Simulation summary

## thallium zinc beryllium telluride (TlZn3Be8Te12) (P1, #1)
r²SCANh results
density: 5.50 g/cm³

## Cu2NbRbS2Se2 (Ama2, #40)
r²SCAN+rVV10 results
magnetic moment: 0.0 μB per atom

## elpasolite Cs2NaLaF6 (Fm-3m)
r2SCAN results
magnetic moment: 0.0 μB per atom

## F4H10Ni12O16Zn (C2/m, #12)
r²SCAN+U results
bulk modulus: 97 GPa

## LiBaAl3N4 (I41/a)
DD-r²SCANH with spin-orbit coupling results
excess of the least direct gap over the band gap by DD-r2SCANH: 0.14 eV

## C4Ge5Mn15 (P4/m, #83)
r2SCAN results
magnetic moment: 0.2 μB per atom

## In3TaTe4 (I-43m)
r2SCAN results
formation energy: -0.3 eV per atom

## lanthanum copper sulfide (LaCu3S3) (Pnma, #62), vacancy on the Cu sublattice
the study of a defect (r²SCAN, against HSE06's band edges) results
defect's formation energy in mid-gap, under the growth that favours it: -0.70 eV

## BO28PTi6V8 (P1, #1)
r²SCAN+U results
volume: 11 Å³ per atom

## TcO3F (pertechnetyl fluoride) (P21/c, #14)
r²SCAN+rVV10 results
density: 4.21 g/cm³
energy above competing phases: -10 meV/atom
cohesive energy: 4.83 eV/atom

## LiBaPd intermetallic (Pnma, #62)
r2SCAN results
magnetic moment: 0.0 μB per atom

## Ba2NiO4 (I4/mmm)
r2SCAN results
bulk modulus: 97 GPa